Calculated properties

* TiNb₂N₃ in Cmcm, (010) surface, d_slab = 15.3 Å: DFT (r2SCAN) workfunction 3.71 eV
* CSi₃ in Pm, point defect As_Si (site 9 of 9), on 1 of 18 sublattice sites: DFT (LDA) (remark: doubtful: it includes the strain energy of another functional's geometry) substitution energy 1.41 eV
* BaCa₂F₆ in P3̄m1, (101̄0) surface, d_slab = 14.0 Å: DFT (PBEsol) γ_surf 0.51 J m-2
* CdZrO₃ in R3c: DFT (PBEsol) unit-cell parameter a 5.552 Å, lattice constant c 14.50 Å, D_calc 6.476 g cm⁻³, mean NN distance 2.090 Å, average distance between Zr and its 6 nearest neighbours 2.108 Å
* InGaAlSb3 in Imm2, Ge substituting for Sb (next to 2 Ga and 2 In), 6.67% Ge: DFT (PBEsol) unit-cell parameter a 4.394 Å, b-axis length 4.407 Å, lattice constant c 18.75 Å, average distance from the impurity site to the 4 nearest atoms 2.534 Å, relative change in mean atomic volume -1.652 %
* LaSn₂ in Cmmm: DFT (PBEsol) DOS near E_F (about ±0.2 eV) 0.513 states/eV per atom
* W₂CoB₂ in Immm, (100) surface, d_slab = 6.3 Å: RPBE workfunction 4.35 eV
* Mg4P2Se in P4/mmm, Ag substituting for Mg (next to 2 P and 2 Se), 1 in 16: DFT (PBE) unit-cell parameter a 5.387 Å, lattice constant c 5.278 Å, average distance from the impurity site to the 4 nearest atoms 2.741 Å, relative change in mean atomic volume 0.831 %
* Sr2CaMgF8 in I4/mmm: DFT (PBEsol) effective mass of electrons 0.56 m0
* GeBi₂Se₂Te₂, point defect Vac_Te⁰ (6-fold site) in a sheet, 28-atom supercell: DFT (PBE) calculated largest gap near E_F 0.202 eV, calculated HOMO-LUMO gap 0.202 eV
* fcc Cu, (111) surface, d_slab = 22.6 Å: DFT (PBEsol) calculated E_g 0.00 eV; vs experimental value: bulk Cu (Fm-3m): band gap = 0 eV (a metal, no gap)
* Ga₃AlN₃P in Cm, (010) surface, d_slab = 5.0 Å: DFT (PBEsol) ionization potential (IP) 5.41 eV
* InGa2As2Bi in P3m1, Te substituting for Bi, 1 in 4: DFT (PBEsol) (remark: doubtful: it includes the strain energy of another functional's geometry) substitution energy -0.60 eV
* MoPt2, (001) film, about 12 Å thick: DFT (PBEsol) unit-cell parameter a 2.743 Å, b-axis length 3.934 Å, mean NN distance 2.696 Å, z_max − z_min of the atomic positions 10.84 Å
* Bi₂Sb₂Se₃Te₃ in C2/m: PBE+D3(BJ) ΔE_f -0.25 eV atom⁻¹
* Ge₂Sb₂Te₅ in Cm: DFT (r2SCAN) volume per atom 31.8 Å^3/atom